First-principles data

initially bare TiN(100), then modified (added O: 8.4 per nm²), recoil ejection of TiO from the surface, kick along the outward normal to the group TiO as a whole with ligands that it shared with its neighbours, which has 5 Ti-N and 1 O-Ti bonds to the surface and whose Ti lies 1.80 Å below the highest atom, 0.71 nm² cell at 0 K
functional: PBEsol on r2SCAN geometries
remark: not checked against measurements
unrelaxed binding energy of TiO (cost of removal as a neutral unit, all atoms fixed): 10.57 eV

calcium-doped wurtzite ZnO (25% of cation sites), (0001) film at -2% biaxial strain, one quasi-random Zn36Ca12O48 cell
functional: DFT-LDA
remark: not checked against measurements
ε⊥(0) relative to c at fixed strain: 8.46
κ33 (static, fixed strain): 9.57

NO adsorbed on the Si/Ti termination of Ti5Si3(0001)
functional: r2SCAN+rVV10//rev-vdW-DF2
remark: the same calculation in rev-vdW-DF2 missed its lab check on binding energies; run without spin, with rev-vdW-DF2's change with spin added; the program warned about an electronic state
free energy of adsorption with harmonic vibrational contributions at 200 °C and 10 Pa: -3.57 eV
free energy of adsorption with harmonic vibrational contributions at 300 °C and 10 Pa: -3.32 eV
free energy of adsorption with harmonic vibrational contributions at 400 °C and 10 Pa: -3.06 eV

α-cristobalite SiO2(101) at a hydroxyl coverage of 4.9 nm⁻² (one OH per silanol Si), reaction O-H* + SnI4 → O-SnI3* + HI (first ligand exchange), 1.63 nm² cell
functional: r2SCAN+rVV10
newly formed Sn–O bond distance in the final state: 1.97 Å

a Ga dangling bond (backed by three As) near the interface of Al2O3 on In0.5Ga0.5As(110), 0.8 Å into the In0.5Ga0.5As from interface 2, the lower (110) face of In0.5Ga0.5As against Al2O3, total charge +1, reaction: Ga-H + H in a bond of the channel → bare Ga + H2
functional: r2SCAN meta-GGA
remark: one path at one site in one model; the bonds that change differ from those named; not checked against measurements
initial-state energy relative to an isolated neutral dangling bond, gas-phase H2 and a hole at the valence-band maximum of In0.5Ga0.5As: -0.65 eV
saddle-point energy referenced to the lone neutral dangling bond, a free H2 molecule and a hole at the In0.5Ga0.5As VBM: 0.20 eV
energy of the final state with respect to the bare neutral dangling bond, a free H2 molecule and a hole at the In0.5Ga0.5As valence band maximum: -0.91 eV

beta-gallium sesquioxide, Re_Ga center, charge +2, spin 1, on the Ga site with 6 O at a mean 2.00 Å, about C1 symmetry, nucleus: Re with 6 O at 1.88 to 2.05 Å, part of the defect and with the most spin
functional: r2SCAN on HSE06 geometries
remark: transition-metal guests' couplings missed their lab check; the orbital term is left out, and may be large
anisotropic ¹⁸⁷Re hyperfine constant b (A∥ = a + 2b): 107 MHz

aqueous Si-O scission with H3PO4 as the etching species (Si(OSiH3)2(OCH3)-OSiH3 cluster for SiO2), 3 further explicit waters, etchant at 1 mol/L, associative path
functional: ωB97M-V/SMD//B3LYP-D4
remark: this method missed its lab check
relative Gibbs energy of the pre-reactive complex (25 °C, separated reactants as zero): 23.4 kJ mol⁻¹
Gibbs free energy change at 25 °C from the separated reactants to transition state 1 (Si-O bond-forming step): 57.4 kJ mol⁻¹
G(first intermediate, adduct) − G(separated reactants) at 25 °C: 53.2 kJ mol⁻¹
G_rel of the 2nd TS (H transfer, 25 °C, reference: reactants at infinite separation): 71.8 kJ mol⁻¹
ΔG(separated reactants → adduct Int2) at 25 °C: 67.4 kJ mol⁻¹
relative free energy ΔG of the adduct INT3 at 25 °C with the separated reactants as reference: 71.2 kJ mol⁻¹

Rh(111)/Pca2_1-Hf0.5Zr0.5O2(111)/Rh(111) junction in short circuit, 6 cation planes thick, ordered alloy, fcc Rh strained to fit the film, abrupt single-domain model, polarization counted from cubic fluorite, with 1 O removed for each outermost cation at its top interface, at the bottom electrode
functional: TASK on r2SCAN+rVV10 geometries
remark: the same calculation in r2SCAN+rVV10 missed its lab check; includes any change in the interface's bonding
change in electron barrier height on polarisation reversal (pointing away from the electrode minus towards it): -0.22 eV

surface-hydroxylated (0001) α-Al2O3 (areal density of bridging OH = 15.3 nm⁻²), C atom (in a molecule with no bond to the surface; bonded to 3 C and Ru; one of 3 alike) of intact adsorbed (2,4-dimethylpentadienyl)(ethylcyclopentadienyl)ruthenium, coverage 0.73 per nm²
functional: PBEsol ΔSCF on r2SCAN+rVV10 geometries
remark: not checked against measurements
core-level C 1s binding-energy shift (relative to C bonded to 3 C and Ru in gaseous Ru(EtCp)(dmpd), a mean over 3 such atoms): -0.82 eV

α-AlF3(11-20), reaction Al* + 3 F* + 2 CO(g) → Al vacancy + AlF3(CO)2(g) at a top Al atom (originally bonded to 5 F), 1.39 nm² cell
functional: ωB97M-V//r2SCAN+rVV10
remark: not checked against measurements
overall reaction energy per atom removed: 3.09 eV

CoSi2 (cobalt disilicide) (Fm-3m, cubic), randomly distributed Ir_Co substitutional defects, 12.1 per 100 lattice sites, or 36% of the Co sites, atoms at rest, averaged over directions
functional: r2SCAN + Kubo-Greenwood on PBEsol geometries
remark: a cell changed shape, which a film might not allow
residual (zero-temperature) resistivity: 45.8 μΩ cm
specific residual resistivity of the defects ρ0/c: 3.8 μΩ cm per % of sites

4H-carborundum, Ge_Si-H_i pair, on the quasi-cubic site of Si, net spin 1 μB at charge 0 and 0 μB at charge -1
functional: r2SCAN + one-dimensional multiphonon theory with HSE06 coupling
remark: one charge is never the lowest (negative U); the pair isn't bound at some charges; such values missed their lab check badly, and real capture can be far faster
σn(T = 300 K) for direct multiphonon capture of an electron at a defect of charge 0: 4e-19 cm²

a single Cr adatom on bare TiC(100)
functional: transition-state theory on rev-vdW-DF2 with r2SCAN+rVV10's prefactor
remark: the same calculation in r2SCAN+rVV10 missed its lab check on barriers; only a scale, as the barrier is under 3 kT
hopping rate per path in the easiest direction at 400 °C: 5.6e+10 s⁻¹

the aqueous oxidation of the Ge-H bond of GeH2(GeH3)-H (a cluster model of germanium) by H2SO5, 3 further explicit waters, etchant at 1 mol/L, its parts already together, one-step oxidation
functional: LC-ωPBE-D3(BJ)/SMD//B3LYP-D4
remark: this method missed its lab check
relative Gibbs energy of the pre-reactive complex (25 °C, separated reactants as zero): 24.3 kJ mol⁻¹
ΔG‡ relative to separated reactants for Ge-O bond formation, H-O bond formation, Ge-H bond breaking, O-O bond breaking and H transfer, 25 °C: 138.6 kJ mol⁻¹
Gibbs free energy of the product complex relative to the separated reactants at 25 °C: -374.4 kJ mol⁻¹

one S atom on free-standing monolayer h-BN, four-atom hole around one N (that N and its three neighbours removed)
functional: rev-vdW-DF2 on r2SCAN+rVV10 geometries
remark: r2SCAN+rVV10 missed the one such barrier measured; bonds of the sheet break open; the top is no saddle, but the path's highest minimum; partly strain, at r2SCAN+rVV10's lattice constant
energy at the translocation transition state referenced to the gas-phase atom: -5.76 eV
penetration TS energy referenced to an adatom on the defect-free sheet: -4.79 eV

amorphous In-Zn-O with In:Zn = 1:2, Zn atom (neighbours O at 1.97, 1.97 and 1.97 Å; H at 1.73 Å; nearest metal In at 3.00 Å; 1.73 Å from the defect) at an O vacancy with two H 4.3 Å away (charge 0; as two H on metals; the missing O was bonded to 4 In; the metals nearest to the vacant site are In at 2.2 Å, In at 2.7 Å, In at 2.7 Å, In at 2.9 Å and Zn at 3.0 Å)
functional: HSE06 ΔSCF on r2SCAN geometries
remark: not checked against measurements; a learned potential made the glass; includes a lasting rearrangement of the glass
Zn 2p binding energy relative to the average for zinc in the defect-free film: 0.16 eV

HI(ads) → H(ads) + I(ads) on Rh(111) at 7.0 nm⁻² Cl precoverage, 1.01 nm² cell
functional: RPBE//rev-vdW-DF2
reverse barrier height, Eb,rev, from products at infinite separation on the surface: 1.11 eV

adlayer of CN on Al/Cu-terminated θ-CuAl2(101), 1.41 nm² cell
functional: RPBE//rev-vdW-DF2
remark: not checked against measurements; the surface itself rearranges; lies above a mixture of thinner and denser layers in rev-vdW-DF2
adlayer energy of formation normalized per adsorbate, 2.8 adsorbates per nm², reference gases CH4, NH3 and H2: 2.79 eV

(0001)-oriented β-Si3N4 with 6.0 NH2 and 6.0 NH surface species per nm², band of the Si-N stretch of NH2 bonded to Hf and Si (the higher in wavenumber of 2 such; one mode per cell) at the reacting site before the step N-HfCl2(NH2)* + NH3 → N-HfCl(NH2)2* + HCl (earlier: HfCl4 binds at N-H and loses Cl as HCl, then NH3 replaces the grafted group's Cl with NH2, releasing HCl), 1.5 nm² cell
functional: rev-vdW-DF2
remark: not checked against measurements
infrared band strength per cell for out-of-plane polarisation: 94 km/mol

[Mn(C10H12N2O8)(H2O)]²⁻(aq), pentagonal bipyramidal, sextet, ligand bound by 2 amine N and 4 carboxyl O; ligand, in any protonation state: ethylenediaminetetraacetate
functional: ωB97M-V/SMD//B3LYP-D4 with no outer waters
lowest manganese–carboxyl oxygen Wiberg bond order: 0.13
max WBI(Mn–O_carboxyl): 0.18
Wiberg bond index between Mn and the amine N of the ligand: 0.11
Mn–OH2 Wiberg bond index: 0.11

H at a subsurface interstitial site of FM Co(0001), the most weakly bound atom of an adsorbed layer of 10.5 H atoms/nm² (5 per cell), with the others left on the surface, most stable site 2.15 to 4.3 Å deep
functional: rev-vdW-DF2
H vib. freq. (fixed host, min. of 3 modes): 928 cm^-1
H vib. freq. (fixed host, 2nd highest of 3 modes): 953 cm^-1
H vibrational frequency (highest of three modes, frozen lattice): 963 cm^-1

bond scission of adsorbed CCCHCHO that gives CHCHCC* and O* on iridium (100)
functional: r2SCAN+rVV10//rev-vdW-DF2
remark: not checked against measurements
ΔE_rxn (species adsorbed separately): -0.33 eV

an O vacancy near the interface of Si4O5N2 on Si(001), 0.8 Å into the amorphous Si4O5N2 from interface 1, total charge 0, reaction: among the atoms of Si-Si + HF, a step that breaks F-H and forms Si-F and Si-H
functional: HISS
remark: one path at one site in one model; an end point may not be fully relaxed; may include a change elsewhere in the stack; not checked against measurements
EIS relative to neutral site + HF(g): 0.42 eV

added Ir atom in a-ZrSiO4, charge +1, mean over cells
functional: r2SCAN meta-GGA
remark: not checked against measurements; a learned potential made the glass
migration energy barrier to a distance of 10 Å, referenced to the lowest site: 2.44 eV

InSb:N (F-43m, N_N = 9.0×10²⁰ cm⁻³, 6.25% of Sb sites), periodic array of neutral dopants, at the undoped r2SCAN+rVV10 lattice, no spin-orbit coupling
functional: TASK on r2SCAN geometries
remark: not checked against measurements; the doped cell's gap is inverted; the doped cell is a semimetal
scattering potential of the dopant for conduction electrons (product of cell volume and r.m.s. matrix element, wave vector change 0.96 Å⁻¹, 0.72 eV from the band edge): 170 eV Å³

reaction Mo(CH2CHCH2)Cp(CO)* → Mo(CH2CHCH2)(CO)* + (Cp)* on Mo(111)
functional: harmonic transition-state theory on rev-vdW-DF2
remark: this method missed its lab check on barriers; an adsorbate's ring lies on the surface, and has nearly left its metal; DFT didn't follow the whole path
log10 of the rate constant of the forward reaction in s⁻¹ at 200 °C: 9.4
log10 of the rate constant of the forward reaction in s⁻¹ at 300 °C: 10.2
log10 of the rate constant of the forward reaction in s⁻¹ at 400 °C: 10.7

CpH adsorbed on Al-terminated D023-ZrAl3(110)
functional: optB88-vdW//rev-vdW-DF2
remark: the same calculation in rev-vdW-DF2 missed its lab check on binding energies
free energy of adsorption with harmonic vibrational contributions at 200 °C and 10 Pa: 0.07 eV
free energy of adsorption with harmonic vibrational contributions at 300 °C and 10 Pa: 0.34 eV
free energy of adsorption with harmonic vibrational contributions at 400 °C and 10 Pa: 0.60 eV

inward diffusion of H at the Si/Ti-terminated C54-TiSi2(131) surface, axes a < b < c, the most weakly bound atom of an adsorbed layer of 9.5 H atoms/nm² (7 per cell), with the others left on the surface, from its most stable site on the surface to that up to 2.15 Å deep
functional: RPBE on rescaled rev-vdW-DF2 geometries
remark: not checked against measurements
overall electronic energy barrier (w/o ZPVE): 0.93 eV

Si0.5Ge0.5(100)-(2×1), with one Cl on each dimer atom, etch step (*Si)2GeCl2 + HCl(g) → (*Si)GeCl3 + *SiH (HCl breaking the Ge-Si back bond; once the site has reacted with 1 HCl), at the Ge that starts bonded to Cl at 2.17, Cl at 2.19, Si at 2.41 and Si at 2.43 Å, whose 2.43 Å bond breaks, 1.22 nm² cell
functional: RPBE//r2SCAN+rVV10
remark: r2SCAN+rVV10 missed its lab check on barriers; includes the strain of a crowded layer; one random arrangement of the alloy
barrier height ΔE‡ above the adsorbed pre-reaction complex: 2.10 eV
ETS (relative to separated reactants): 2.15 eV
reverse activation barrier: 1.85 eV
Ea,overall (largest value of later-state energy minus earlier-state energy): 2.15 eV

wurtzite aluminium nitride, C_N-Sc_Al pair, in its lowest form at each charge
functional: HSE06 hybrid DFT
remark: the pair may not be bound; not checked against measurements
ε(0/-1) − E_VBM at ΔV/V = -1.5% (hydrostatic): 2.175 eV
ε(0/-1) − E_VBM at ΔV/V = +1.5% (hydrostatic): 2.147 eV
ε(0/-1) − E_VBM at -2% biaxial (001) strain: 2.354 eV
ε(0/-1) − E_VBM at +2% biaxial (001) strain: 1.963 eV
defect level E(0/-1) − Ev in the most stable orientation, uniaxially stressed along [100] to -1% strain: 2.199 eV
defect level E(0/-1) − Ev in the most stable orientation, uniaxially stressed along [100] to +1% strain: 2.123 eV

rutile TiO2 codoped with 2 Al_Ti and 1 Mo_Ti per 16 f.u., lowest arrangement found, stress-free, space group Fmm2, the ideal rutile cell's axes a ≤ b
functional: DFT-LDA
remark: not checked against measurements; functionals disagree on whether it's polar; undoped rutile TiO2 comes out much too soft; includes local shifts around the defects
average Ti polar off-centering along a: 0.000 Å
mean Ti polar displacement along the b axis: 0.000 Å
average polar displacement of Ti along c: 0.015 Å
point-charge polarization with formal ionic charges: 3.8 μC cm⁻²

amorphous In-Ga-Zn oxide (In:Ga:Zn = 3:1:1), O atom (neighbours Ga at 1.90 Å (which has 5 O), In at 2.01 Å (4 O), In at 2.03 Å (5 O); 2.67 Å from the defect) at an O vacancy (charge 0; the missing O was bonded to 4 In; nearest metals In at 1.9 Å, In at 2.3 Å, In at 2.6 Å, In at 2.6 Å and In at 2.8 Å)
functional: r2SCAN meta-GGA
remark: such values missed their lab check; a learned potential made the glass; it may ionize in a larger cell
¹⁷O QCC (C_Q): 5.68 MHz
asymmetry parameter of the nuclear quadrupole interaction: 0.20